Calculated properties

1. gaseous PhCHO, name: benzaldehyde: ωB97M-V//ωB97X-D3(BJ) C 2p component of the MO emptied upon vertical ionization 90 %, O 2p component of the MO emptied upon vertical ionization 8 %, root-mean-square radius of the orbital emptied on vertical ionisation 2.0 Å
2. gaseous MeC≡CMe, name: 2-butyne: ωB97M-V//ωB97X-D3(BJ) C 2p component of the MO emptied upon vertical ionization 86 %, H 1s component of the MO emptied upon vertical ionization 12 %, root-mean-square radius of the orbital emptied on vertical ionisation 1.5 Å
3. gaseous In(hfac), name: (hexafluoroacetylacetonato)indium: ωB97M-V//ωB97X-D3(BJ) C 2p component of the MO emptied upon vertical ionization 56 %, O 2p component of the MO emptied upon vertical ionization 38 %, root-mean-square radius of the orbital emptied on vertical ionisation 1.7 Å
4. gaseous CuCp, name: (cyclopentadienyl)copper: ωB97M-V//ωB97X-D3(BJ) C 2p component of the MO emptied upon vertical ionization 79 %, Cu 3d component of the MO emptied upon vertical ionization 19 %, root-mean-square radius of the orbital emptied on vertical ionisation 1.8 Å
5. gaseous Zn(CH2tBu)Cl, name: chloro(neopentyl)zinc: ωB97M-V//ωB97X-D3(BJ) C 2p component of the MO emptied upon vertical ionization 68 %, Cl 3p component of the MO emptied upon vertical ionization 12 %, Zn 4s component of the MO emptied upon vertical ionization 10 %, H 1s component of the MO emptied upon vertical ionization 4 %, root-mean-square radius of the orbital emptied on vertical ionisation 2.0 Å
6. gaseous Si(tBu)F3, name: (tert-butyl)trifluorosilane: ωB97M-V//ωB97X-D3(BJ) C 2p component of the MO emptied upon vertical ionization 54 %, H 1s component of the MO emptied upon vertical ionization 21 %, F 2p component of the MO emptied upon vertical ionization 10 %, Si 3s component of the MO emptied upon vertical ionization 7 %, Si 3p component of the MO emptied upon vertical ionization 5 %, root-mean-square radius of the orbital emptied on vertical ionisation 1.8 Å
7. gaseous pyrrole: ωB97M-V//ωB97X-D3(BJ) C 2p component of the MO emptied upon vertical ionization 99 %, root-mean-square radius of the orbital emptied on vertical ionisation 1.6 Å
8. gaseous Zr(iPr)Cl3, name: trichloro(isopropyl)zirconium: ωB97M-V//ωB97X-D3(BJ) C 2p component of the MO emptied upon vertical ionization 55 %, Zr 4d component of the MO emptied upon vertical ionization 19 %, H 1s component of the MO emptied upon vertical ionization 15 %, root-mean-square radius of the orbital emptied on vertical ionisation 1.7 Å
9. gaseous SnCpCl3, name: trichloro(cyclopentadienyl)tin: ωB97M-V//ωB97X-D3(BJ) C 2p component of the MO emptied upon vertical ionization 97 %, root-mean-square radius of the orbital emptied on vertical ionisation 1.7 Å
10. gaseous ZrCpF3, name: (cyclopentadienyl)trifluorozirconium: ωB97M-V//ωB97X-D3(BJ) C 2p component of the MO emptied upon vertical ionization 85 %, Zr 4d component of the MO emptied upon vertical ionization 8 %, F 2p component of the MO emptied upon vertical ionization 5 %, root-mean-square radius of the orbital emptied on vertical ionisation 1.8 Å
11. gaseous IrCp(CO)(OH2), name: aqua(carbonyl)(cyclopentadienyl)iridium: ωB97M-V//ωB97X-D3(BJ) C 2p component of the MO emptied upon vertical ionization 48 %, Ir 5d component of the MO emptied upon vertical ionization 42 %, O 2p component of the MO emptied upon vertical ionization 7 %, root-mean-square radius of the orbital emptied on vertical ionisation 2.0 Å
12. gaseous Ni(MeCp)H, name: hydrido(methylcyclopentadienyl)nickel: ωB97M-V//ωB97X-D3(BJ) (remark: spin-contaminated) C 2p component of the MO emptied upon vertical ionization 70 %, Ni 3d component of the MO emptied upon vertical ionization 12 %, H 1s component of the MO emptied upon vertical ionization 8 %, Ni 4s component of the MO emptied upon vertical ionization 8 %, root-mean-square radius of the orbital emptied on vertical ionisation 2.0 Å
13. gaseous InMe2(nBu), name: butyldimethylindium: ωB97M-V//ωB97X-D3(BJ) C 2p component of the MO emptied upon vertical ionization 71 %, In 5p component of the MO emptied upon vertical ionization 11 %, H 1s component of the MO emptied upon vertical ionization 10 %, root-mean-square radius of the orbital emptied on vertical ionisation 2.1 Å
14. gaseous Ir(MeCp)2, name: bis(methylcyclopentadienyl)iridium: ωB97M-V//ωB97X-D3(BJ) C 2p component of the MO emptied upon vertical ionization 52 %, Ir 5d component of the MO emptied upon vertical ionization 44 %, root-mean-square radius of the orbital emptied on vertical ionisation 2.1 Å
15. gaseous BCl2(OSiMe3), name: dichloro(trimethylsiloxy)borane: ωB97M-V//ωB97X-D3(BJ) C 2p component of the MO emptied upon vertical ionization 51 %, O 2p component of the MO emptied upon vertical ionization 18 %, Si 3p component of the MO emptied upon vertical ionization 10 %, Cl 3p component of the MO emptied upon vertical ionization 10 %, H 1s component of the MO emptied upon vertical ionization 6 %, root-mean-square radius of the orbital emptied on vertical ionisation 2.2 Å
16. gaseous CMe, name: methylcarbon: ωB97M-V//ωB97X-D3(BJ) C 2p component of the MO emptied upon vertical ionization 86 %, H 1s component of the MO emptied upon vertical ionization 12 %, root-mean-square radius of the orbital emptied on vertical ionisation 1.3 Å